{"compound": "Si–O bond cleavage in Si(OH)2F-OSiH3 (a cluster model of SiO2) by OH⁻ in aqueous solution", "system": "2 further explicit waters, etchant at 1 mol/L, associative path", "method": "ωB97M-V/SMD//B3LYP-D4", "remark": "this method missed its lab check", "Gibbs free energy barrier at 25 °C (largest rise from the reactants or any preceding minimum) [kJ/mol]": 55.9, "base-10 logarithm of the per-bond Eyring rate in s⁻¹ at 25 °C and an etchant concentration of 1 mol L⁻¹": 3.0, "log_10 of the second-order transition-state theory rate constant per bond in M⁻¹ s⁻¹ (25 °C, dilute limit)": 9.3}
{"compound": "zincblende GaN with 41.7% In cation substitution", "system": "stress-free, one quasi-random Ga28In20N48 cell", "method": "r2SCAN+rVV10", "remark": "not checked against measurements", "relative energy with respect to the wurtzite phase [meV per formula unit]": 7.7}
{"compound": "interstitial H in amorphous Ga-Zn oxide (Ga:Zn = 2:1)", "system": "168-atom sample no. 8", "method": "r2SCAN + transition-state theory", "remark": "a learned potential made the glass; the activation energy is too high, to judge by measurements", "log10 of the defect diffusion coefficient in cm²/s for charge state +1 at 100 °C": -18.0, "log10 of the defect diffusion coefficient in cm²/s for charge state +1 at 200 °C": -14.6, "log10 of the defect diffusion coefficient in cm²/s for charge state +1 at 300 °C": -12.3, "log10 of the defect diffusion coefficient in cm²/s for charge state +1 at 400 °C": -10.7}
{"compound": "Lu-doped layered hexagonal AlN (33.3% of cation sites, layers held flat)", "system": "clamped to the wurtzite phase's (0001) plane at +3% biaxial strain, one quasi-random Al32Lu16N48 cell", "method": "r2SCAN+rVV10", "CN_eff(Al)": 3.9, "mean Al bond length [Å]": 1.930, "CN_eff(Lu)": 4.6, "mean Lu bond length [Å]": 2.170, "CN_eff(N)": 3.8, "mean N bond length [Å]": 1.986}
{"compound": "the gas-phase dissociation CuCl(PMe3)⁺ → Cu(PMe3)⁺ + Cl", "method": "ωB97M-V//ωB97X-D3(BJ)", "remark": "not checked against measurements; the double hybrid and the other functionals disagree", "ΔE of dissociation at 0 K [eV]": 1.71}
{"compound": "Si2N2O glass", "system": "reaction Si-O + HBr → Si-Br + H-O of one molecule with one Si-O bond, at one 1.64 Å bond picked as typical, with the attacked Si bonded to 1 O and 3 N, and the leaving O to 2 Si at an angle of 126° to the bond", "method": "rev-vdW-DF2 on r2SCAN+rVV10 geometries", "remark": "barely checked against measurements; a learned potential made the glass; probably about 0.2 eV too low, to judge by coupled cluster on molecules; the highest of 2 saddles", "transition-state energy relative to the gas-phase molecule and pristine glass [eV]": 2.98, "activation energy relative to the molecule's lowest-energy state next to the bond [eV]": 2.68}
{"compound": "a-InGaZnO (In:Ga:Zn = 1:3:2)", "system": "Zn atom (bonded to 4 O; 3.96 Å from the defect) at an O vacancy (charge 0; the missing O was bonded to 1 In, 1 Ga and 2 Zn; nearest metals Ga at 1.4 Å, Zn at 1.4 Å, In at 2.5 Å, Zn at 2.7 Å and Zn at 3.4 Å)", "method": "HSE06 on r2SCAN geometries", "remark": "such values missed their lab check; a learned potential made the glass", "electric quadrupole interaction constant C_Q(⁶⁷Zn) [MHz]": 21.6}
{"compound": "the first transition state in the aqueous cleavage of the Si-N bond of Si(NH2)2(OH)-NHSiH3 (a cluster model of silicon nitride) by H2F3⁻", "system": "3 further explicit waters, etchant at 1 mol/L, associative path; at this point: Si-F forms", "method": "B3LYP-D4/C-PCM", "Si-N bond distance (bond to the leaving group) [Å]": 1.698, "magnitude of the unstable-mode frequency [cm-1]": 123, "length of the forming Si–F bond [Å]": 2.458, "angle between the forming bond and the leaving-group bond [degrees]": 79}
{"compound": "IrSi", "space_group": "Pnma", "system": "free-standing wire, 0.74 nm across and running along [010],, 10 atoms per repeat, as Ir5Si5", "method": "r2SCAN", "remark": "magnetic here, unlike the bulk, perhaps spuriously", "average change in bond distances from the unrelaxed bulk cut to the optimized geometry [%]": -2.3, "largest center-to-center distance between atoms across the nanowire [Å]": 6.6}
{"compound": "wurtzite ZnO with Ca on 8.33% of the cation sites", "system": "(0001) film at -2% biaxial strain, one quasi-random Zn44Ca4O48 cell", "method": "r2SCAN+rVV10", "CN_eff(Zn)": 4.0, "mean Zn bond length [Å]": 1.959, "CN_eff(Ca)": 4.0, "mean Ca bond length [Å]": 2.183, "CN_eff(O)": 3.9, "mean O bond length [Å]": 1.968}
{"compound": "gaseous Rh(PH3)", "system": "name: (phosphine)rhodium", "method": "ωB97M-V//ωB97X-D3(BJ)", "remark": "a ground state's spin is unsure; more diffuse functions might bind the anion more", "Rh 5s character of the excess-electron orbital in the relaxed anion [%]": 61, "P 3s character of the excess-electron orbital in the relaxed anion [%]": 7, "Rh 4d character of the excess-electron orbital in the relaxed anion [%]": 6, "P 3p character of the excess-electron orbital in the relaxed anion [%]": 4, "contribution from outside the free atoms' occupied shells to the extra electron's orbital in the optimised anion [%]": 22, "r_rms of the extra electron's orbital in the relaxed anion [Å]": 3.1}
{"compound": "alpha-Al2O3", "space_group": "R-3c", "system": "Cr on Al's site, neutral, 3 unpaired electrons, averaged over directions", "method": "HSE06 (partly with r2SCAN force constants) + T-matrix and Boltzmann transport", "remark": "the same calculation in r2SCAN missed its lab check; leaves out scattering by the defect's spin or reorientation", "defect density required to reduce the lattice thermal conductivity by 10% at 300 K [cm⁻³]": 2.2e+20}
{"compound": "trivalent Ge center back-bonded to two Ge atoms and one O atom near the Ge(001)/GeO2 interface", "system": "0.8 Å into the Ge from interface 1", "method": "HSE06", "remark": "one site in one model; this method failed its lab check on Si and SiC", "defect effective U parameter centered on charge state 0 [eV]": 0.30}
{"compound": "a Zn vacancy with added 2 H near the interface of amorphous HfO2 on amorphous InGaZn4O7", "system": "2.2 Å into the amorphous InGaZn4O7 from interface 1", "method": "HSE06", "remark": "one site in one model; a metastable level; the glass itself may hold the carrier; the passivant doesn't stay bonded at the defect; the defect moves or rebonds away from this site; includes a wider rearrangement of the stack; this method missed its lab check", "thermodynamic charge-state transition energy (+3/+2) measured from the valence band top of amorphous InGaZn4O7 [eV]": 1.54}
{"compound": "H-transfer step from adsorbed CH3C(O)NCH2 to the Cu(111) surface, CH3C(O)NCH2* → CH3C(O)NCH* + H*", "method": "harmonic transition-state theory on r2SCAN+rVV10//rev-vdW-DF2", "remark": "the same calculation in rev-vdW-DF2 missed its lab check on barriers", "log10 kf(200 °C) in s⁻¹": 1.5, "log10 kf(300 °C) in s⁻¹": 3.6, "log10 kf(400 °C) in s⁻¹": 5.1, "log10 of the reverse rate constant in s⁻¹ at 300 °C, per site at unit coverages": 8.1, "log10 of the reaction probability per gas-surface collision at 300 °C": -0.2}
{"compound": "gas-phase negative ion formation via e⁻ + TaO2F → TaOF + O⁻", "method": "CCSD(T)//ωB97X-D3(BJ)", "remark": "not checked against measurements", "thermochemical onset at 0 K [eV]": 5.37}
{"compound": "gas-phase electron-impact dissociative ionization SnBr3I + e⁻ → Br⁺ + SnBr2I + 2e⁻", "method": "PBE0-D3(BJ)//ωB97X-D3(BJ)", "remark": "not checked against measurements", "thermochemical onset at 0 K [eV]": 14.63}
{"compound": "gaseous AsOCl2⁺", "system": "cation of: dichlorooxoarsenic", "method": "ωB97M-V//ωB97X-D3(BJ)", "ground-state multiplicity": 1}
{"compound": "decomposition of surface-bound Al(CH3)I2 to surface-bound AlI2 and CH3 on aluminum-terminated Al3Ti(110)", "method": "optB88-vdW//rev-vdW-DF2", "remark": "this method puts whole depositions too far uphill", "ΔrE for separately adsorbed species [eV]": 0.24}
{"compound": "HfZrO4", "space_group": "Pc", "system": "Sr on Hf's site next to interstitial H, polar orthorhombic phase, Hf and Zr in alternate (001) planes, charge -3, C1 symmetry, atom: the defect's H, with 1 Zr, 1 Hf, 4 O and 1 Sr as neighbours", "method": "r2SCAN", "highest single-atom vibrational wavenumber with all other atoms frozen [cm-1]": 1460, "Einstein wavenumber along the intermediate principal axis (all other atoms fixed) [cm-1]": 1225, "ν̃_E (softest axis, all other atoms fixed) [cm-1]": 1097}
{"compound": "oxygen vacancy in 1:1:2 amorphous In-Ga-Zn oxide (In:Ga:Zn cation ratio)", "system": "162-atom sample no. 2, Fermi level at the conduction band minimum, against ½O2", "method": "HSE06 (relaxed in HSE06)", "remark": "a learned potential made the glass; not checked against measurements", "defect formation energy at the lowest-energy site, q = +2 [eV]": 2.26, "defect formation energy at the lowest-energy site, q = 0 [eV]": 2.57}
{"compound": "α-quartz SiO2(0001) after exchange of 1.4 O/nm² for Cl at a Cl:O ratio of 2:1, starting from the bare siloxane termination", "system": "reaction O(surface) + 2 HCl(g) → 2 Cl(surface) + H2O(g), 1.44 nm² cell", "method": "HSE06//r2SCAN+rVV10", "remark": "not checked against measurements; a rebuilt layer, which a real surface needn't reach", "integral reaction energy at this coverage, averaged from zero coverage [eV]": 0.38, "mean ΔE_rxn from 0.7 nm⁻² up to this coverage [eV]": 0.24}
{"compound": "amorphous In-Zn oxide (In:Zn = 1:5)", "system": "Zn atom (neighbours O at 1.92, 2.00 and 2.06 Å; H at 1.63 Å; nearest metal Zn at 2.58 Å; 1.63 Å from the defect) at an O vacancy holding one H (charge +1; as H on metal; the missing O was bonded to 4 Zn; nearest metals Zn at 1.9 Å, Zn at 2.0 Å, Zn at 2.0 Å, Zn at 2.8 Å and Zn at 3.1 Å)", "method": "r2SCAN", "remark": "not checked against measurements; a learned potential made the glass; without the cell's charged background, about 0.2 eV higher per unit of positive charge; with the core hole its sign may differ", "initial-state ΔBE(Zn 1s) vs. the Zn mean in the defect-free film [eV]": 0.86, "initial-state zinc 1s core-electron binding energy minus that of the same atom without the defect [eV]": 0.74}
{"compound": "gas-phase dissociative ionization e⁻ + TaCl4(NHMe) → TaCl4 + NHMe⁺ (rearranged) + 2 e⁻", "method": "PBE0-D3(BJ)//ωB97X-D3(BJ)", "remark": "not checked against measurements", "thermochemical onset at 0 K [eV]": 9.46}